{"compound": "TaN", "space_group": "P63/mmc, No. 194", "method": "r2SCAN-L", "average DOS within approximately ±0.2 eV of the Fermi level [states/eV per atom]": 0.453}